First-principles data

With r²SCAN, we obtain for PbZnK2 in Cmcm an E_form of -0.22 eV/atom.
Calculations on ordered FeGe0.5Si0.5 in P4/mmm with r²SCAN yield an E_form of 0.05 eV/atom.
With r²SCAN, we obtain for InZn3Au4Sr2 in P-4m2 a spectral reflectance R(λ) at 450 nm of 71 %, a spectral reflectance R(λ) at 550 nm of 71 %, a spectral reflectance R(λ) at 633 nm of 71 % and a spectral reflectance R(λ) at 650 nm of 72 %.
With r²SCAN, we obtain for Pd9Sr2Ba in R-3m a first-neighbor distance r(Pd–Pd) of 2.74 angstrom, a shortest Sr–Pd distance of 3.14 angstrom and a shortest Ba–Pd distance of 3.19 angstrom.
With r2SCAN+U+rVV10, we obtain for MnRb4Br7 in C2/m an E_hull of 51 meV/atom and a mass density of 3.68 g cm⁻³.
With r²SCAN, we obtain for SrMnCuAs2 in I-4m2 an electron occupation of the 3d subshell per manganese atom of 5.5, an occupied Mn 3d band centre relative to EF of -3.31 eV, an electron occupation of the 3d subshell per copper atom of 9.7, an occupied Cu 3d band centre relative to EF of -3.08 eV, an electron occupation of the 4s subshell per arsenic atom of 1.8 and an occupied As 4s band centre relative to EF of -11.24 eV.
Calculations on C14H14B2CuN2O8S4 in P-1 with r2SCAN+rVV10 yield an electron occupation of the 2p subshell per boron atom of 1.3, a band center ε_2p − E_VBM of occupied B states of -6.26 eV, an electron occupation of the 2p subshell per carbon atom of 2.4, a band center ε_2p − E_VBM of occupied C states of -6.36 eV, an electron occupation of the 2p subshell per oxygen atom of 4.7 and a band center ε_2p − E_VBM of occupied O states of -5.40 eV.
Calculations on AgPd2O4 in Fd-3m with HSE yield a calculated band gap of 0.00 eV.
With r2SCAN+rVV10, we obtain for C13H9N3O4Se in P-1 a shortest H–O distance of 1.02 angstrom, a shortest C–H distance of 1.08 angstrom, a shortest C–O distance of 1.22 angstrom, a shortest O–N distance of 1.23 angstrom, a shortest C–N distance of 1.33 angstrom and a first-neighbor distance r(C–C) of 1.37 angstrom.
With r2SCAN+U, we obtain for BaZnMn2F8 in P2/m an electron occupation of the 5p subshell per barium atom of 5.9, a band center ε_5p − E_VBM of occupied Ba states of -10.69 eV, an electron occupation of the 3d subshell per zinc atom of 10, a band center ε_3d − E_VBM of occupied Zn states of -4.36 eV, an electron occupation of the 3d subshell per manganese atom of 5.1 and a band center ε_3d − E_VBM of occupied Mn states of -1.84 eV.
With r²SCAN, we obtain for MnRhSi in Pnma a C11 of 170 GPa, a C12 of 106 GPa, a C13 of 117 GPa, a C22 of 252 GPa, a C23 of 144 GPa and a C33 of 316 GPa.
Calculations on Fe2IrPt9 in P4/mmm with r²SCAN yield a modulus of the Fe atomic spin moment with SO coupling of 3.54 μ_B.